- Sc3InAlN5 (scandium indium aluminum nitride) (space group R3m): GGA-PBE electron effective mass m* 0.48 m₀
- Rb4Ca3CdCl12 (rubidium calcium cadmium chloride) (space group Im-3m), +1.5% axial strain in the [001] direction: DFT-LDA electron effective mass m* 0.45 m₀
- SrCdF4 (space group P4/nmm): GGA-PBEsol electron effective mass m* 0.57 m₀
- InGa2AlO6 (space group Cm), -1% uniaxial strain along [001]: GGA-PBE electron effective mass m* 0.25 m₀
- Ba4HfZr3O12 (barium hafnium zirconium oxide) (space group Im-3m): GLLB-SC electron effective mass m* 0.56 m₀
- K2CuSb (potassium copper antimonide) (space group Cmcm), under biaxial strain of -1% in the (001) plane: r²SCAN electron effective mass m* 0.44 m₀
- SSe5Sn3 (space group R3), under biaxial strain of +0.75% in the (0001) plane: PBE+D3(BJ) electron effective mass m* 0.28 m₀
- Hg2Mg2S3Se (space group R3m), in the Cd2Hg2S3Se lattice: GGA-PBE electron effective mass m* 0.08 m₀
- GeSSb2Te3, 2D form: GGA-PBEsol electron effective mass m* 0.12 m₀
- cubic double perovskite strontium magnesium tungstate: revTPSS (remark: doubtful) electron effective mass m* 1.07 m₀
- As2Ga4PSb (space group Pm): mBJ electron effective mass m* 0.08 m₀
- lanthanum lutetium oxide (LaLuO3) (space group P3m1): rSCAN electron effective mass m* 1.17 m₀
- SrPbHf2O6 (strontium lead hafnium oxide) (space group Pmm2): GGA-PBEsol (remark: doubtful) electron effective mass m* 1.11 m₀
- Ga2In3AlN6 (gallium indium aluminum nitride) (space group Amm2): GGA-PBEsol electron effective mass m* 0.26 m₀
- Mg2CdZnO4 (space group C2/m): GGA-PBEsol electron effective mass m* 0.21 m₀
- NaSrIn3P4 (space group P-43m): GGA-PBE (remark: doubtful: the gap is so narrow that the bands may be inverted) electron effective mass m* 0.05 m₀
- Ga3Al2N5 (gallium aluminum nitride) (space group R3m), under biaxial strain of +1.5% in the (0001) plane: GGA-PBEsol electron effective mass m* 0.20 m₀
- Sc2InAlN4 (scandium indium aluminum nitride) (space group Cm), pressurized to 10 GPa: AM05 electron effective mass m* 0.53 m₀
- PZT 50/50 (Pb2ZrTiO6) (space group Pmm2), under biaxial strain of +0.8% in the (001) plane: GGA-PBEsol (remark: doubtful) electron effective mass m* 0.99 m₀
- K2Si2O5 (space group I41/a): PBE+D3 electron effective mass m* 0.51 m₀
- PtPdSe2S2 (space group P21/c), +1.6% biaxial strain in the (001) plane, other dimensions held: GGA-PBE (remark: doubtful: it relaxed to a cell whose proportions differ from the given one's by over 8%) electron effective mass m* 1.00 m₀
- HfZr2TiO8 (space group Pm), -2.25% biaxial strain in the (100) plane: GGA-PBEsol (remark: doubtful) electron effective mass m* 3.32 m₀
- Mg5ZnO6 (space group P31m), +1% biaxial strain in the (10-10) plane: r²SCAN electron effective mass m* 0.35 m₀
- LiNaTa2O6 (space group R3): r²SCAN electron effective mass m* 0.92 m₀